{"formula": "PdCo3GeSi3", "sg": "R3", "xc": "PBEsol", "bulk elastic modulus [GPa]": 205}
{"formula": "trigonal In₄GaAlP₆ (indium gallium aluminum phosphide)", "sg": "P3m1", "xc": "GFN1-xTB (tight binding)", "bulk elastic modulus [GPa]": 69}
{"formula": "tetragonal BaAgGa intermetallic", "sg": "P4/nmm", "xc": "PET-OMat-S (machine-learned potential)", "bulk elastic modulus [GPa]": 23}
{"formula": "In4NP2As", "sg": "Pmm2", "xc": "PBEsol", "bulk elastic modulus [GPa]": 73}
{"formula": "Sr4SnGeO8", "sg": "C2/m", "xc": "r2SCAN", "bulk elastic modulus [GPa]": 130}
{"formula": "hexagonal Ba1 Ca1 O1 S1", "sg": "P6₃mc", "xc": "SevenNet-l3i5 (machine-learned potential)", "bulk elastic modulus [GPa]": 46}
{"formula": "tetragonal Y₂PdCd intermetallic", "sg": "P4/mmm", "xc": "PBEsol", "bulk elastic modulus [GPa]": 77}
{"formula": "RuNi2Si3", "sg": "P4/mmm", "xc": "PBEsol", "bulk elastic modulus [GPa]": 221}
{"formula": "rhombohedral N1 O3 Y3", "sg": "R3̄m", "xc": "PBEsol", "bulk elastic modulus [GPa]": 142}
{"formula": "orthorhombic Ge1 O4 Si1", "sg": "Cmmm", "xc": "PBEsol", "bulk elastic modulus [GPa]": 263}
{"formula": "trigonal As2 La3 S1", "sg": "P3̄m1", "xc": "HSE06", "bulk elastic modulus [GPa]": 74}
{"formula": "Mn3HgTe4", "sg": "R3m", "xc": "MACE-MPA-0 (machine-learned potential)", "remark": "not the ground state", "bulk elastic modulus [GPa]": 41}